Calculated properties

According to r²SCAN, Ti₃SiN₄ (Pm3̄m) has a titanium electric field gradient (Vzz) of -0.52 ×10²¹ V/m², an EFG asymmetry (Ti) of 0.02, a magnitude of the Ti quadrupole coupling constant of 3.11 MHz, a maximum titanium nuclear quadrupole resonance (NQR) frequency of 0.667 MHz and a silicon electric field gradient (Vzz) of -0.01 ×10²¹ V/m². According to r²SCAN, Pt₅CoNb₂ (Amm2) has a maximum spin moment within an atomic sphere of 1.90 μ_B. According to r²SCAN, AlPd₁₂V₃ (P4/mmm) has a DOS at EF of 0.70 per eV per atom. According to r²SCAN+U+rVV10, FeTl₂Br₂F₂ (C2/m) has a conduction-band effective mass of 0.47 m₀. According to r²SCAN, PdNiScSi₃ (I4/mmm) has a stiffness coefficient c11 of 242 GPa, a stiffness coefficient c12 of 72.5 GPa, a stiffness coefficient c13 of 106 GPa, a stiffness coefficient c33 of 307 GPa, a stiffness coefficient c44 of 86.6 GPa and a stiffness coefficient c66 of 68.8 GPa. At the r²SCAN level, Ir₂CoSc₄ (R3̄m) shows a magnitude of the spin contribution to the cobalt magnetic moment in the presence of SOC of 1.26 μ_B. According to r²SCAN, Ba₆O₅F (C2/m) has a stiffness coefficient c46 of 6.2 GPa. According to r²SCAN, ordered ScHf₀.₇₅Ti₀.₂₅N₂ (R3̄m) has an occupation n_3d per Sc atom of 1.5, an occupied Sc 3d band centre relative to EF of -4.16 eV, an occupation n_5d per Hf atom of 2.2, an occupied Hf 5d band centre relative to EF of -4.89 eV, an occupation n_3d per Ti atom of 2.4 and an occupied Ti 3d band centre relative to EF of -3.55 eV. According to r²SCAN, NpTh₃Sr₃N₈ (R3̄m) has a me* in the ab plane of 1.1 m₀ and an electron mass parallel to the c-axis of 1.7 m₀. At the r²SCAN level, PbCdLi₂ (F4̄3m) shows an E_form of -0.3 eV per atom. According to r²SCAN+rVV10, PuUK₂S₆ (P2₁/c) has a local magnetic moment on U of 0.14 μ_B and a local magnetic moment on Pu of 3.97 μ_B. According to r²SCAN, In₄Au₄Mg₃ (Immm) has an imaginary part of the interband dielectric function at 3 eV of 7.6 and an imaginary part of the interband dielectric function at 5 eV of 2.6.